We ran HSE06 with r2SCAN's spin-orbit shift on CaI2 on PbI2 and found that its calculated Eg(bottom layer) is 2.54 eV and its calculated Eg(top layer) is 4.65 eV.
We ran HSE06 with r2SCAN's spin-orbit shift on a bilayer with PbI2 on top of WSe2 and found that its calculated Eg(bottom layer) is 1.72 eV and its calculated Eg(top layer) is 2.54 eV.
When a bilayer with In2Se3-tet on top of WSeS is calculated with HSE06 with r2SCAN's spin-orbit shift, the calculated Eg(bottom layer) is 1.90 eV and the calculated Eg(top layer) is 1.50 eV.
We ran HSE06 with r2SCAN's spin-orbit shift on a bilayer with Bi2Te3 on top of In2Se3-tet and found that its calculated Eg(bottom layer) is 1.50 eV.
When a bilayer with CH on top of PtSe2 is calculated with HSE06 with r2SCAN's spin-orbit shift, the calculated Eg(bottom layer) is 1.74 eV and the calculated Eg(top layer) is 4.32 eV.
We ran HSE06 with r2SCAN's spin-orbit shift on MoSe2 on SnS and found that its calculated Eg(bottom layer) is 2.13 eV and its calculated Eg(top layer) is 1.79 eV.
When a bilayer with ZrNCl on top of phosphorene is calculated with HSE06 with r2SCAN's spin-orbit shift, the calculated Eg(bottom layer) is 1.55 eV and the calculated Eg(top layer) is 2.88 eV.
We ran HSE06 with r2SCAN's spin-orbit shift on HfSSe on ZrSSe and found that its calculated Eg(bottom layer) is 1.38 eV and its calculated Eg(top layer) is 1.41 eV.
We ran HSE06 with r2SCAN's spin-orbit shift on MoSeTe on PtTeSe and found that its calculated Eg(bottom layer) is 1.13 eV and its calculated Eg(top layer) is 1.59 eV.
When a bilayer with BN on top of BiI3 is calculated with HSE06 with r2SCAN's spin-orbit shift, the calculated Eg(bottom layer) is 2.16 eV and the calculated Eg(top layer) is 5.65 eV.
When a bilayer with BiITe on top of PtTeS is calculated with HSE06 with r2SCAN's spin-orbit shift, the calculated Eg(bottom layer) is 1.23 eV and the calculated Eg(top layer) is 1.17 eV.
When BiOI on GaTe is calculated with HSE06 with r2SCAN's spin-orbit shift, the calculated Eg(bottom layer) is 2.11 eV and the calculated Eg(top layer) is 2.01 eV.
We ran HSE06 with r2SCAN's spin-orbit shift on a bilayer with MoTeSe on top of PtTe2 and found that its calculated Eg(bottom layer) is 0.646 eV and its calculated Eg(top layer) is 1.59 eV.
We ran HSE06 with r2SCAN's spin-orbit shift on PtSe2 on WSi2N4 and found that its calculated Eg(bottom layer) is 2.73 eV and its calculated Eg(top layer) is 1.74 eV.
We ran HSE06 with r2SCAN's spin-orbit shift on WS2 on WSe2 and found that its calculated Eg(bottom layer) is 1.72 eV and its calculated Eg(top layer) is 2.04 eV.
We ran HSE06 with r2SCAN's spin-orbit shift on a bilayer with InOBr on top of MoSi2N4 and found that its calculated Eg(bottom layer) is 2.40 eV and its calculated Eg(top layer) is 3.65 eV.